First-principles data

Within DFT (r2SCAN), RbGeO (I4/mmm) is found to have a mass density of 3.631 g/cc, an average nearest-neighbor distance ⟨dNN⟩ of 2.142 Å, an a-axis length of 4.064 Å, a lattice constant c of 19.29 Å and a mean Ge-site bond distance (CN = 2) of 2.289 Å.
Within DFT (r2SCAN), LaPbBi₂ (P4/mmm) is found to have a mass density of 10.16 g/cc, an average nearest-neighbor distance ⟨dNN⟩ of 3.487 Å, an a-axis length of 5.157 Å, a lattice constant c of 4.694 Å and a mean Pb-site bond distance (CN = 12) of 3.540 Å.
Within DFT (r2SCAN), CsInCl₃ (Pm3̄m) is found to have a mass density of 3.717 g/cc, an average nearest-neighbor distance ⟨dNN⟩ of 2.928 Å, an a-axis length of 5.408 Å and a mean In-site bond distance (CN = 6) of 2.704 Å.
RhCuAl₃ (I4mm) was studied in DFT (r2SCAN), where its mass density equals 5.998 g/cc, its average nearest-neighbor distance ⟨dNN⟩ equals 2.570 Å, its a-axis length equals 3.146 Å, its lattice constant c equals 13.84 Å and its mean Rh-site bond distance (CN = 14) equals 2.787 Å.